Simulation summary

* Ca5Au4 in P21/c: r²SCAN+rVV10 magnetic moment 0.00 μB/atom